DFT results

NaInGe2O6 pyroxene by r2SCAN meta-GGA => germanium 4p occupation number per atom 1.0, centre of gravity of the occupied Ge 4p states with respect to the top of the valence band -3.98 eV, oxygen 2p occupation number per atom 5.0, centre of gravity of the occupied O 2p states with respect to the top of the valence band -2.28 eV
Hf3Zr3FeGa2 in P-62m by r2SCAN meta-GGA => gallium 4s occupation number per atom 1.1, Ga 4s-band center vs. EF (occupied states) -6.51 eV, gallium 4p occupation number per atom 2.5, Ga 4p-band center vs. EF (occupied states) -2.27 eV
MnSbTe in P3m1 by r²SCAN+rVV10 => manganese 3d occupation number per atom 5.6, Mn 3d-band center vs. EF (occupied states) -3.02 eV, antimony 5s occupation number per atom 1.8, Sb 5s-band center vs. EF (occupied states) -8.92 eV, antimony 5p occupation number per atom 3.4, Sb 5p-band center vs. EF (occupied states) -2.43 eV
Co2ZnAl in Fm-3m by r2SCAN meta-GGA => cobalt 3d occupation number per atom 8.1, Co 3d-band center vs. EF (occupied states) -1.60 eV, zinc 3d occupation number per atom 9.9, Zn 3d-band center vs. EF (occupied states) -7.28 eV, aluminum 3p occupation number per atom 2.7, Al 3p-band center vs. EF (occupied states) -3.94 eV
La3AgSiTe7 in P63 by r²SCAN+rVV10 => silver 4d occupation number per atom 9.8, centre of gravity of the occupied Ag 4d states with respect to the top of the valence band -4.19 eV, lanthanum 5d occupation number per atom 1.9, lanthanum 4f occupation number per atom 0.2, centre of gravity of the occupied La 4f states with respect to the top of the valence band -1.27 eV, silicon 3p occupation number per atom 2.5
BaMg2ZnIn in I4mm by r2SCAN meta-GGA => indium 5p occupation number per atom 3.6, In 5p-band center vs. EF (occupied states) -1.41 eV
Ba5(BO3)3Cl in C2221 by r2SCAN meta-GGA => chlorine 3p occupation number per atom 5.8, centre of gravity of the occupied Cl 3p states with respect to the top of the valence band -2.66 eV
Cu2CdGeTeSe3 in Cm by r²SCAN+rVV10 => copper 3d occupation number per atom 9.8, centre of gravity of the occupied Cu 3d states with respect to the top of the valence band -2.13 eV, cadmium 4d occupation number per atom 10, centre of gravity of the occupied Cd 4d states with respect to the top of the valence band -9.08 eV, germanium 4s occupation number per atom 1.4, centre of gravity of the occupied Ge 4s states with respect to the top of the valence band -10.02 eV
Mg2OsH6 in Fm-3m by r2SCAN meta-GGA => osmium 5d occupation number per atom 7.6, centre of gravity of the occupied Os 5d states with respect to the top of the valence band -1.46 eV, hydrogen 1s occupation number per atom 1.3, centre of gravity of the occupied H 1s states with respect to the top of the valence band -3.57 eV
RbHgI in P4/nmm by r²SCAN+rVV10 => rubidium 4p occupation number per atom 6.0, centre of gravity of the occupied Rb 4p states with respect to the top of the valence band -10.43 eV, mercury 5d occupation number per atom 10, centre of gravity of the occupied Hg 5d states with respect to the top of the valence band -5.49 eV, iodine 5p occupation number per atom 5.7, centre of gravity of the occupied I 5p states with respect to the top of the valence band -1.40 eV
Mg2Zn in I4/mcm by r2SCAN meta-GGA => zinc 3d occupation number per atom 10, Zn 3d-band center vs. EF (occupied states) -7.75 eV
Cs2Ca2P6O18·2H2O in P21/c by r2SCAN meta-GGA => cesium 5p occupation number per atom 6.0, centre of gravity of the occupied Cs 5p states with respect to the top of the valence band -5.51 eV, hydrogen 1s occupation number per atom 0.3, centre of gravity of the occupied H 1s states with respect to the top of the valence band -6.36 eV, phosphorus 3p occupation number per atom 1.1, centre of gravity of the occupied P 3p states with respect to the top of the valence band -5.25 eV
PdRhTe in P21/m by r2SCAN meta-GGA => palladium 4d occupation number per atom 9.4, Pd 4d-band center vs. EF (occupied states) -2.86 eV, rhodium 4d occupation number per atom 8.4, Rh 4d-band center vs. EF (occupied states) -2.92 eV, tellurium 5s occupation number per atom 1.7, Te 5s-band center vs. EF (occupied states) -13.00 eV
Sc2TaRh5B2 in P4/mbm by r2SCAN meta-GGA => boron 2p occupation number per atom 2.5, B 2p-band center vs. EF (occupied states) -4.63 eV
Sr4In5Ge2 in P2/m by r2SCAN meta-GGA => indium 5s occupation number per atom 1.3, In 5s-band center vs. EF (occupied states) -5.40 eV, indium 5p occupation number per atom 2.5, In 5p-band center vs. EF (occupied states) -2.03 eV, germanium 4s occupation number per atom 1.4, Ge 4s-band center vs. EF (occupied states) -8.63 eV
Rb2HgCdBr6 in C2/m by r²SCAN+rVV10 => rubidium 4p occupation number per atom 6.0, centre of gravity of the occupied Rb 4p states with respect to the top of the valence band -9.47 eV, mercury 5d occupation number per atom 10, centre of gravity of the occupied Hg 5d states with respect to the top of the valence band -5.84 eV, cadmium 4d occupation number per atom 10, centre of gravity of the occupied Cd 4d states with respect to the top of the valence band -7.48 eV
Sc2Ti3Ge4 in P21/c by r2SCAN meta-GGA => scandium 3d occupation number per atom 1.9, Sc 3d-band center vs. EF (occupied states) -1.89 eV, titanium 3d occupation number per atom 2.9, Ti 3d-band center vs. EF (occupied states) -1.64 eV, germanium 4s occupation number per atom 1.4, Ge 4s-band center vs. EF (occupied states) -8.97 eV
CsTlAg2F6 in R3 by r2SCAN meta-GGA => cesium 5p occupation number per atom 5.9, centre of gravity of the occupied Cs 5p states with respect to the top of the valence band -6.74 eV, thallium 6s occupation number per atom 0.7, centre of gravity of the occupied Tl 6s states with respect to the top of the valence band -6.55 eV, thallium 6p occupation number per atom 0.5, centre of gravity of the occupied Tl 6p states with respect to the top of the valence band -4.53 eV
CdIrF6 in R-3 by r2SCAN meta-GGA => cadmium 4d occupation number per atom 9.9, centre of gravity of the occupied Cd 4d states with respect to the top of the valence band -7.10 eV, iridium 5d occupation number per atom 6.4, centre of gravity of the occupied Ir 5d states with respect to the top of the valence band -3.24 eV, fluorine 2p occupation number per atom 5.6, centre of gravity of the occupied F 2p states with respect to the top of the valence band -4.66 eV
Mo2Ga3Al4 in C2/m by r2SCAN meta-GGA => molybdenum 4d occupation number per atom 5.7, Mo 4d-band center vs. EF (occupied states) -2.56 eV, gallium 4s occupation number per atom 1.0, Ga 4s-band center vs. EF (occupied states) -7.02 eV, gallium 4p occupation number per atom 2.1, Ga 4p-band center vs. EF (occupied states) -4.59 eV
PbMnInBr5 in C2/c by r²SCAN+U+rVV10 => lead 6s occupation number per atom 2.0, centre of gravity of the occupied Pb 6s states with respect to the top of the valence band -6.66 eV, lead 6p occupation number per atom 1.4, manganese 3d occupation number per atom 5.2, centre of gravity of the occupied Mn 3d states with respect to the top of the valence band -3.42 eV, indium 5s occupation number per atom 2.0
kotulskite (PdTe) in P63/mmc by r2SCAN meta-GGA => palladium 4d occupation number per atom 9.2, Pd 4d-band center vs. EF (occupied states) -3.26 eV, tellurium 5s occupation number per atom 1.8, Te 5s-band center vs. EF (occupied states) -11.99 eV, tellurium 5p occupation number per atom 4.1, Te 5p-band center vs. EF (occupied states) -3.99 eV
Nd3SbO7 in Cmcm by r2SCAN meta-GGA => oxygen 2p occupation number per atom 4.9, centre of gravity of the occupied O 2p states with respect to the top of the valence band -1.93 eV
YAgF4 in I41/amd by r2SCAN meta-GGA => silver 4d occupation number per atom 10, centre of gravity of the occupied Ag 4d states with respect to the top of the valence band -0.54 eV, yttrium 4d occupation number per atom 0.9, centre of gravity of the occupied Y 4d states with respect to the top of the valence band -4.99 eV, fluorine 2p occupation number per atom 5.6, centre of gravity of the occupied F 2p states with respect to the top of the valence band -4.19 eV